DFT (r2SCAN) gives ZnC2O4 (space group P21/c) a mass density of 3.50 g/cm^3, an energy relative to competing phases of 81 meV per atom and an atomization energy per atom of 5.35 eV/atom. r2SCAN+U+rVV10 predicts that tetragonal MnCs2F5 (space group P4/mmm, no. 123) has a maximum local moment m_max of 3.28 Bohr magnetons, a saturation magnetic polarisation Js of 0.00 T and a FM stabilisation energy against the most favourable competing order of -39 meV per magnetic atom. DFT (PBE) gives tetragonal Ga3K2 (space group I4/mmm, no. 139) a V/N of 29 Å^3/atom. DFT (r2SCAN) gives monoclinic Ga3Pt12Ba2Li2 (space group C2/m, no. 12) (spin polarization neglected) a mass density of 14.11 g/cm^3, an atomization energy per atom of 5.06 eV/atom and a total DOS at the Fermi energy of 0.433 per eV per atom.